Calculated properties

crystal, case, theory, remark, result
SiCl4 surface species on the silicon termination of C54-TiSi2(111) with CH3 preadsorbed at an areal density of 8.8 nm⁻², supercell area of 1.36 nm², rev-vdW-DF2, the surface itself rearranges; may include a further rebuilding of the surface, q_Bader(ads) -0.01 e; ΔΦ_ads -0.02 eV; highest unscaled harmonic adsorbate frequency ω_max 592 cm⁻¹
(CH3)3CNH2 coadsorbed with EtCp on Mo(110) (EtCp preadsorbed at 2.3 nm⁻²), supercell area of 1.75 nm², rev-vdW-DF2, -, q_Bader(ads) 0.00 e; ΔΦ_ads -0.19 eV; highest unscaled harmonic adsorbate frequency ω_max 3383 cm⁻¹
RuCl4 on the (0001) surface of ruthenium precovered with 9.8 oxygen atoms per nm², supercell area of 1.02 nm², rev-vdW-DF2, -, q_Bader(ads) -0.36 e; ΔΦ_ads 0.12 eV; highest unscaled harmonic adsorbate frequency ω_max 360 cm⁻¹
"acetic acid adsorbed on bare tetragonal SrTiO3(001), TiO2-ended", "molecular adsorption, coverage 0.83 nm⁻²", r2SCAN+rVV10, "the real surface's reconstruction is left out; at best metastable, as a reacted form is lower in r2SCAN+rVV10", "total Bader charge summed over the adsorbate atoms, net of nuclear charge -0.07 e; adsorption-induced change in vacuum level, ΔE_vac 0.23 eV"
Ir(EtCp)(chd) adsorbed on Ir(211) precovered with 7.7 NH per nm², "1.82 nm² cell, chd: 1,3-cyclohexadiene", rev-vdW-DF2, "an adsorbate's ring lies on the surface, and has nearly left its metal", q_Bader(ads) -0.40 e; ΔΦ_ads -0.04 eV; highest unscaled harmonic adsorbate frequency ω_max 3088 cm⁻¹